(100) RuYSi surface (P4/nmm), slab thickness = 6.2 Å
functional: DFT-PBEsol
vacuum work function: 3.82 eV